Calculated properties

amorphous SiO$_2$ slab bearing 4.1 OH per square nanometer of surface, band of the Si-O stretch of OH bonded to Si (the 3rd highest in wavenumber of 3 such; 2 modes per cell) at the reacting site after the step O-SiHCl2* + H2O → O-SiHCl(OH)* + HCl (earlier: SiHCl3 binds at O-H and loses Cl as HCl), cell area 1.5 nm² by r2SCAN+rVV10 (remark: such values missed their lab check in r2SCAN+rVV10; one small patch, and a learned potential made the glass; the product may have lower forms) -> harmonic vibrational frequency of the band's lowest mode 908 cm^-1, highest harmonic normal-mode frequency within the band 941 cm^-1, harmonic frequency (E ⊥ surface) 911 cm^-1, harmonic frequency ω as probed by a surface-parallel IR field 922 cm^-1
hafnium(III) nitride [Fm-3m], Ru randomly substituted for Hf, Hf-site fraction 24%, overall site fraction 12.0/100 by PBEsol (remark: not fully relaxed) -> minimum Ru–Ru nearest-neighbor distance 2.70 angstrom, minimum Ru–Hf nearest-neighbor distance 2.56 angstrom, minimum Ru–N nearest-neighbor distance 1.95 angstrom, minimum Hf–Hf nearest-neighbor distance 2.91 angstrom, minimum Hf–N nearest-neighbor distance 2.03 angstrom, minimum N–N nearest-neighbor distance 2.66 angstrom
B adsorbed on Al/Ru-terminated RuAl(110), 1.3 B/nm², most stable site by rev-vdW-DF2 -> maximum host-atom displacement 0.07 angstrom, elastic strain energy stored in the host lattice 0.07 eV
Ru(10-10) with 1.1 Cl/nm² on the terrace, etch step *RuO3 + *Cl → RuO3Cl(g) (the Ru is an adatom, and takes Cl from the terrace), 0.92 nm² surface cell by r2SCAN+rVV10 (remark: not checked against measurements; r2SCAN+rVV10's magnetism here may be an artefact; the open-shell product is less sure) -> E$_{rxn}$ to the isolated products 8.29 eV
all-amorphous HfO$_2$-on-InGaZnO$_4$ stack, O atom (bonded to 1 H at 0.96 Å, 1 In at 2.23 Å and 2 Hf at 2.42 to 2.43 Å; bonded to the added H; 0.6 Å into the amorphous InGaZnO4 from the interface) at interstitial H (charge +1; 1.0 Å into the amorphous InGaZnO4 from the interface) in a stack by PBEsol ΔSCF on HSE06 geometries (remark: atoms' shifts narrowly missed their lab check; one small model of the interface) -> O 1s core-electron binding energy shift (ΔCEBE), zeroed at the interior average of the amorphous InGaZnO$_4$ film without the defect 0.84 eV, initial-state part of ΔE$_B$(O 1s) w.r.t. the mean E$_B$ of interior sites in amorphous InGaZnO$_4$ with the defect absent 0.23 eV, final-state contribution to the O 1s core-level shift relative to the mean line inside defect-free amorphous InGaZnO$_4$ 0.61 eV
amorphous Ru36W54C10, melt-quenched by PBEsol (remark: a learned potential made the glass) -> density of states at the Fermi level 0.71 states/(eV atom)
the (210) surface of antipolar orthorhombic (Pbca) HfO2, long axis a, with water at a chemical potential of -1.5 eV from a free molecule's energy at 0 K, lowest termination found by r2SCAN+rVV10 (remark: not checked against measurements) -> H2O surface density 4.1 H2O per nm²
P segregated to the coincidence interface between Cu(111) and Al-terminated wurtzite AlN(0001), Γ = 1/0.72 atoms/nm², 13:9 interface supercell, twisted by 13.9°, AlN lattice strained -2.2% and -2.2% by r2SCAN (remark: this method missed its lab check; an idealized interface, with no sites tried inside the AlN; the conductor would break within itself first) -> effect of solute on work of separation, per solute atom, Rice-Wang (positive = cohesion-enhancing, negative = embrittling), Cu-side fracture surface carrying the solute -0.11 eV, ΔW$_{sep}$ (solute on the Cu fracture surface) -0.02 J m⁻²
reaction Ta(N(CH3)2)5(NH)* → Ta(HN(CH3)2)(N(CH3)2)4N* on N-terminated ε-TaN(10-11) by optB88-vdW//rev-vdW-DF2 (remark: this method puts whole depositions too far uphill) -> reaction energy with each species adsorbed separately -0.17 eV
amorphous Si$_3$N$_4$ surface with 4.3 NH$_2$ and 4.3 NH groups per nm², C atom (in a molecule with no bond to the surface; bonded to 2 O and C) of intact adsorbed acetic acid, 0.86 nm⁻² coverage by r2SCAN on r2SCAN+rVV10 geometries (remark: one small patch, and a learned potential made the glass; the surface is metastable, as it has a lower form; less sure, as electrons probably drifted into a level that the hole pulls down) -> QTAIM charge of C in the presence of the core hole, including the hole's charge 0.48 e, change in adsorbate Bader electron population from the ground state to the core-hole state (overestimates electron transfer) 0.23
amorphous oxide of In and Ga in the atomic ratio 2:1, O atom (bonded to 3 In and 1 Ga at 1.93 to 2.28 Å), non-defective cell, melt-quench realization 7 by r2SCAN with semicore states (remark: such values missed their lab check; a learned potential made the glass) -> ¹⁷O QCC (C_Q) 3.18 MHz
amorphous oxide of In and Ga in the atomic ratio 1:5, O atom (bonded to 1 In and 3 Ga; 2.81 Å from the defect) at an O vacancy holding one H (charge +1; as H on metal; the missing O was bonded to 1 In and 2 Ga; nearest metals Ga at 2.0 Å, In at 2.1 Å, Ga at 3.0 Å, Ga at 3.1 Å and Ga at 3.6 Å) by LAK on r2SCAN geometries (remark: such values missed their lab check; a learned potential made the glass) -> ¹⁷O QCC (C_Q) 2.69 MHz
O$_3$ on CH$_2$CHCH$_2$-precovered Ir(111) (2.9 CH$_2$CHCH$_2$/nm²), surface cell area 1.03 nm² by RPBE//rev-vdW-DF2 (remark: the same calculation in rev-vdW-DF2 missed its lab check on clean surfaces; an adsorbed state may be short-lived; it may split as it lands) -> adsorption energy E$_{ads}$ (negative = bound) -1.56 eV
Ag at the coincidence interface of Rh(111) with Ti-terminated TiN(111), one solute atom per 1.00 nm², matched at 16:13 surface cells, rotated by 13.9°, TiN strained by -0.4% and -0.4% by RPBE (remark: the same calculation in r2SCAN missed its lab check; an idealized interface, with no sites tried inside the TiN; the conductor would break within itself first) -> effect of solute on work of separation, per solute atom, Rice-Wang (positive = cohesion-enhancing, negative = embrittling), Rh-side fracture surface carrying the solute -0.79 eV
the reaction Co(acac)2* → Co(acac)* + acac* on Si-terminated CoSi2(111) precovered with 4.7 I per nm², 1.49 nm² cell, acac: acetylacetonate by rev-vdW-DF2 (remark: getting through the layer probably has a higher barrier) -> Co-O bond length in the transition state (breaking bond) 2.68 angstrom, modulus of the imaginary harmonic frequency of the transition structure on a rigid slab 33 cm^-1, net atomic Bader charges summed over the adsorbate in the transition state -1.07 e, ZPE correction to E$_a$,fwd -0.07 eV
clean Pt(111) surface, F atom (bonded to Pt of the surface; F-surface Pt 2.03 Å) of reacted ClF3 (split into ClF (on Pt) and 2 × F (on Pt)), 0.94 nm⁻² coverage by r2SCAN ΔSCF on r2SCAN+rVV10 geometries (remark: not checked against measurements; other products may be lower) -> ΔE$_B$(F 1s) + Φ(adsorbate-free surface), relative to the average over 3 F bonded to Cl in gaseous ClF$_3$ -5.44 eV, initial-state part of the F 1s shift (relative to F bonded to Cl in gaseous ClF3, a mean over 3 such atoms, after adding the adsorbate-free surface's work function) -1.75 eV, final-state (screening) part of the F 1s shift (relative to F bonded to Cl in gaseous ClF3, a mean over 3 such atoms, after adding the adsorbate-free surface's work function) -3.69 eV
amorphous indium gallium zinc oxide with an atomic ratio of In:Ga:Zn = 2:1:2, In atom (bonded to 6 O at 2.10 to 2.56 Å), non-defective cell, melt-quench realization 6 by LAK on r2SCAN geometries (remark: such values missed their lab check, which had only other elements; a learned potential made the glass) -> QCC C_Q for In-115 223 MHz
beta-gallium sesquioxide [C2/m], v$_\text{O}$–Ca$_\text{Ga}$ center, Ga site with 4 O neighbours at a mean 1.84 Å and O site with 3 Ga neighbours at a mean 1.91 Å, magnetic moment 2 μ_B at q = +3 and 1 μ_B at q = +2 by DD-r2SCAN (remark: the host also self-traps holes; such values missed their lab check) -> vertical optical transition energy for hole ionization at q = +3 2.62 eV
homogeneous gas-phase protolytic reaction between Ta(CH$_3$)Cl$_2$F$_2$ and HF producing TaCl$_2$F$_3$ and CH$_4$ by transition-state theory with Eckart tunneling on CCSD(T)//ωB97X-D3(BJ) (remark: the same calculation in ωB97M-V missed its lab check on rates; its basis overbinds saddles with such heavy atoms, so the barrier is probably too low) -> base-10 logarithm of the limiting high-pressure rate constant k$_∞$ in cm³ molecule⁻¹ s⁻¹ at 100 °C -16.4, base-10 logarithm of the limiting high-pressure rate constant k$_∞$ in cm³ molecule⁻¹ s⁻¹ at 200 °C -15.9, base-10 logarithm of the limiting high-pressure rate constant k$_∞$ in cm³ molecule⁻¹ s⁻¹ at 300 °C -15.5, base-10 logarithm of the limiting high-pressure rate constant k$_∞$ in cm³ molecule⁻¹ s⁻¹ at 400 °C -15.2
(100)-oriented Si$_{0.5}$Ge$_{0.5}$ with a bare surface (tilted dimers, p(2×2) superstructure), C atom (in C2H6Ga; bonded to 3 H and Ga; one of 2 alike) of reacted GaMe3 (split into C2H6Ga (on Ge) and CH3 (on Si)), 0.82 nm⁻² coverage by r2SCAN ΔSCF on r2SCAN+rVV10 geometries (remark: its lab check passed, but had no case like this; one random arrangement of the alloy; other products may be lower) -> C 1s core-level binding energy (CLBE, from the surface's pre-adsorption vacuum level, aligned to one measured peak) 288.78 eV
gaseous dioxane, name: 1,4-dioxane by binary-encounter-Bethe (BEB) theory on G0W0 levels//ωB97X-D3(BJ) (remark: not checked against measurements) -> total electron impact ionisation cross-section at 10 eV 0.0397 Å², total electron impact ionisation cross-section at 12 eV 0.350 Å², total electron impact ionisation cross-section at 15 eV 1.40 Å², total electron impact ionisation cross-section at 20 eV 4.11 Å², total electron impact ionisation cross-section at 30 eV 8.63 Å², total electron impact ionisation cross-section at 50 eV 12.7 Å²
gaseous Ta(NtBu)(NEtMe)2, name: (tert-butylimido)bis(ethylmethylamido)tantalum by binary-encounter-Bethe (BEB) theory on G0W0 levels//ωB97X-D3(BJ) (remark: not checked against measurements) -> σ$_{max}$ (total electron-impact ionization) 44.1 Å², electron energy at the ionization cross section maximum 70 eV
wurtzite AlN with Zn on 16.7% of the cation sites and Ti on 16.7% of the cation sites, (0001) film at 0% biaxial strain, one quasi-random Al32Zn8Ti8N48 cell, uniform polarization reversal through the layered hexagonal structure by HSE06 on r2SCAN+rVV10 geometries (remark: not checked against measurements) -> energy barrier for polarization reversal 331.9 meV per formula unit
4H-SiC [P63mc], B on C's site next to Si on C's site, 4H polytype, charge 0, spin 1/2, on the quasi-cubic site of C and the quasi-cubic site of C, about C1 symmetry, nucleus: B with 4 Si at 1.92 to 1.98 Å, part of the defect and with the most spin by HSE06 -> ¹¹B nuclear quadrupole coupling eQV_zz/h 1.43 MHz, asymmetry parameter η 0.40, Voronoi spin population of the atom 0.230 electrons, spin-up minus spin-down s occupation in the atom's PAW sphere 0.010 electrons, atomic p spin population ρ$_p$ (PAW sphere) 0.133 electrons